crystal & symmetry & theory & energy of formation [eV per atom] \\
\hline
Ag4Zn2Si2S5O3 & P1 & MACE-MPA-0+D3(BJ) (machine-learned potential) & -0.9 \\